Calculated properties

We ran DFT (r2SCAN) on glassy SiAlZrON (25.9 at.% Si, 8.4 at.% Al, 5.6 at.% Zr, 29.5 at.% O and 30.7 at.% N) (remark: a learned potential made the glass) and found that its low-frequency dielectric constant is 9.01.
We ran DFT (r2SCAN) on glassy Ge–Te–Se (36 at.% Ge, 28 at.% Te and 36 at.% Se) (remark: a learned potential made the glass) and found that its low-frequency dielectric constant is 15.9.
When amorphous Al69Ti31 oxide is calculated with DFT (r2SCAN) (remark: a learned potential made the glass), the low-frequency dielectric constant is 14.2.
We ran DFT (r2SCAN) on amorphous Si58C37H5 at 2.605 g/cm³ (remark: a learned potential made the glass) and found that its low-frequency dielectric constant is 14.4.
We ran DFT (r2SCAN) on glassy zirconium zinc hafnium tellurium oxide (Zr/(Zr+Zn+Hf+Te) = 0.25, Zn/(Zr+Zn+Hf+Te) = 0.14, Hf/(Zr+Zn+Hf+Te) = 0.06) (remark: a learned potential made the glass) and found that its low-frequency dielectric constant is 18.6.
When glassy SiAlON (21.1 at.% Si, 19.5 at.% Al, 35.7 at.% O and 23.8 at.% N) is calculated with DFT (r2SCAN) (remark: a learned potential made the glass), the low-frequency dielectric constant is 8.09.
When amorphous In40Mg30Sn30 oxide is calculated with DFT (r2SCAN) (remark: a learned potential made the glass), the low-frequency dielectric constant is 14.1.
We ran DFT (r2SCAN) on glassy Ge–Sb–Te (22 at.% Ge, 22 at.% Sb and 56 at.% Te) (remark: a learned potential made the glass) and found that its low-frequency dielectric constant is 41.9.
When glassy indium aluminum germanium oxide (Al/(In+Al+Ge) = 0.05, Ge/(In+Al+Ge) = 0.05) is calculated with DFT (r2SCAN) (remark: a learned potential made the glass), the low-frequency dielectric constant is 15.7.
When glassy indium aluminum tin zinc oxide (Al/(In+Al+Sn+Zn) = 0.29, Sn/(In+Al+Sn+Zn) = 0.22, Zn/(In+Al+Sn+Zn) = 0.16) is calculated with DFT (r2SCAN) (remark: a learned potential made the glass), the low-frequency dielectric constant is 13.4.
When amorphous Al72B17Si11 oxide is calculated with DFT (r2SCAN) (remark: a learned potential made the glass), the low-frequency dielectric constant is 7.12.
We ran DFT (r2SCAN) on glassy silicon yttrium oxide (Y/(Si+Y) = 0.11) (remark: a learned potential made the glass) and found that its low-frequency dielectric constant is 5.14.
When amorphous Ge45Se55 is calculated with DFT (r2SCAN) (remark: a learned potential made the glass), the low-frequency dielectric constant is 18.4.
When glassy silicon calcium yttrium oxide (Ca/(Si+Ca+Y) = 0.17, Y/(Si+Ca+Y) = 0.11) is calculated with DFT (r2SCAN) (remark: a learned potential made the glass), the low-frequency dielectric constant is 6.33.
We ran DFT (r2SCAN) on amorphous C48H27B25 at 2.213 g/cm³ (remark: a learned potential made the glass) and found that its low-frequency dielectric constant is 11.3.
When glassy aluminum silicon oxide (Si/(Al+Si) = 0.48) is calculated with DFT (r2SCAN) (remark: a learned potential made the glass), the low-frequency dielectric constant is 5.96.